film of Ag(001) on BaO(110) (rock salt structure) by r²SCAN+rVV10 (remark: this method failed a lab check: a work of adhesion's change between two substrates) -> interface separation energy 0.920 J/m², work of adhesion (capped at twice the metal surface energy) 0.924 J/m², equilibrium wetting angle θeq 107 deg
Pnma YF3(101) on Fm-3m HgF2(111) by r²SCAN+rVV10 -> work of separation per unit area 0.908 J/m², minimum interfacial distance 2.20 Å, interface dipole potential 0.326 eV
film of rhombohedral Ti₂O₃(011̄2) on tetragonal CaMoO₄(001) by r²SCAN+rVV10 (remark: this method failed a lab check: work of separation) -> work of separation per unit area 1.99 J/m²
film of hexagonal LaGa₂(101̄2) on tetragonal AlGaAs₂(100) [zincblende (110)] by r²SCAN+rVV10 (remark: this method failed a lab check: work of separation) -> work of separation per unit area 1.53 J/m²
Fd-3m Si(100) on I4/mmm K2MgH4(001) by r²SCAN+rVV10 -> work of separation per unit area 1.24 J/m², minimum interfacial distance 1.65 Å
film of trigonal HfS₂(0001) on orthorhombic GeSe(100) by r²SCAN+rVV10 -> work of separation per unit area 0.314 J/m², minimum interfacial distance 3.29 Å, interface dipole potential 0.458 eV
film of orthorhombic Ta₅B₆(111) on hexagonal SrCuAs(101̄0) by r²SCAN+rVV10 (remark: this method failed a lab check: work of separation) -> work of separation per unit area 2.00 J/m²
film of cubic Ta(110) on cubic RuGe(110) by r²SCAN+rVV10 (remark: this method failed a lab check: work of separation) -> work of separation per unit area 4.46 J/m²
film of cubic Li(110) on cubic Co₂MnGe(110), lattice match 4 by r²SCAN+rVV10 -> work of separation per unit area 2.04 J/m², minimum interfacial distance 2.50 Å, contact potential difference V_CPD -1.37 eV
film of orthorhombic P₂O₅(100) on cubic CdSe(110) by r²SCAN+rVV10 -> work of separation per unit area 0.122 J/m², minimum interfacial distance 2.70 Å, interface dipole potential -0.241 eV
film of Ta(110) on LaScO₃(001) (orthorhombic perovskite structure) by r²SCAN+rVV10 (remark: this method failed a lab check: a work of adhesion's change between two substrates) -> interface separation energy 2.31 J/m², work of adhesion (capped at twice the metal surface energy) 2.31 J/m², equilibrium wetting angle θeq 101 deg
Fm-3m Au(111) on Pbca ZnSb(100), fit 3 by r²SCAN+rVV10 (remark: this method failed a lab check: work of separation) -> work of separation per unit area 1.34 J/m²
film of trigonal SnS₂(0001) on hexagonal Si₃N₄(0001) by r²SCAN+rVV10 -> work of separation per unit area 0.555 J/m², minimum interfacial distance 2.34 Å, interface dipole potential -0.693 eV
film of cubic HfN(100) on hexagonal Sr(101̄0) by r²SCAN+rVV10 -> work of separation per unit area 0.922 J/m², minimum interfacial distance 2.81 Å, contact potential difference V_CPD -0.428 eV
film of orthorhombic Y₃Ge₄(001) on rhombohedral NaInSe₂(011̄2) by r²SCAN+rVV10 (remark: this method failed a lab check: work of separation) -> work of separation per unit area 1.06 J/m²
film of cubic Pt(111) on trigonal Ge₂Sb₂Te₅(0001) by r²SCAN+rVV10 (remark: this method failed a lab check: work of separation) -> work of separation per unit area 1.62 J/m²
film of rhombohedral KLaS₂(101̄4) on cubic Ge(100) by r²SCAN+rVV10 -> work of separation per unit area 0.727 J/m², minimum interfacial distance 2.40 Å, interface dipole potential -1.54 eV
film of hexagonal Nb₄AlC₃(0001) on orthorhombic ZrTe₅(010) by r²SCAN+rVV10 -> work of separation per unit area 1.99 J/m², minimum interfacial distance 2.71 Å, contact potential difference V_CPD 0.166 eV
film of cubic TiRu(100) on orthorhombic BeSiN₂(010) by r²SCAN+rVV10 (remark: this method failed a lab check: work of separation) -> work of separation per unit area 3.06 J/m²
film of Mo(110) on LiTaO₃(101̄0) (lithium niobate structure) by r²SCAN+rVV10 (remark: this method failed a lab check: a work of adhesion's change between two substrates) -> interface separation energy 1.79 J/m², work of adhesion (capped at twice the metal surface energy) 1.79 J/m², equilibrium wetting angle θeq 118 deg
film of hexagonal SrAg₅(0001) on cubic CoSi₂(111) by r²SCAN+rVV10 -> work of separation per unit area 2.22 J/m², minimum interfacial distance 2.49 Å, contact potential difference V_CPD -1.57 eV
film of cubic Pt(111) on hexagonal InGaO₃(0001) by r²SCAN+rVV10 (remark: this method failed a lab check: work of separation) -> work of separation per unit area 1.11 J/m²
film of monoclinic SrBi₂O₄(100) on rhombohedral PrAlO₃(101̄4), lattice match 2 by r²SCAN+rVV10 -> work of separation per unit area 0.437 J/m², minimum interfacial distance 2.57 Å, interface dipole potential -0.797 eV
film of cubic Cu(100) on tetragonal MgSiAs₂(001) by r²SCAN+rVV10 (remark: this method failed a lab check: work of separation) -> work of separation per unit area 2.12 J/m²
Pa-3 PdSb2(100) on P42/mnm CoF2(110) by r²SCAN+rVV10 (remark: this method failed a lab check: work of separation) -> work of separation per unit area 0.677 J/m²
film of rhombohedral RbTbSe₂(101̄4) on hexagonal MnTe(101̄2) by r²SCAN+rVV10 -> work of separation per unit area 0.691 J/m², minimum interfacial distance 2.66 Å, interface dipole potential -1.21 eV
film of cubic Nb₃Au(111) on cubic Ag(111) by r²SCAN+rVV10 -> work of separation per unit area 2.76 J/m², minimum interfacial distance 2.78 Å, contact potential difference V_CPD -0.552 eV
film of hexagonal MoP(101̄0) on orthorhombic BeAl₂O₄(010) by r²SCAN+rVV10 (remark: this method failed a lab check: work of separation) -> work of separation per unit area 0.781 J/m²
Ni(111) on CaMoO4(001) (scheelite structure) by r²SCAN+rVV10 (remark: this method failed a lab check: a work of adhesion's change between two substrates) -> interface separation energy 0.920 J/m², work of adhesion (capped at twice the metal surface energy) 0.917 J/m², equilibrium wetting angle θeq 129 deg
film of cubic V₃Sn(100) on W(100) [Im3̄m] by r²SCAN+rVV10 -> work of separation per unit area 5.63 J/m², minimum interfacial distance 2.57 Å, contact potential difference V_CPD -0.584 eV
film of trigonal SrZn₂P₂(0001) on cubic InP(111)B by r²SCAN+rVV10 -> work of separation per unit area 1.15 J/m², minimum interfacial distance 2.36 Å, interface dipole potential 0.292 eV
I-42d MgGeP2(110) on Pnma LaAsTe(100) by r²SCAN+rVV10 -> work of separation per unit area 0.918 J/m², minimum interfacial distance 2.73 Å, interface dipole potential 2.13 eV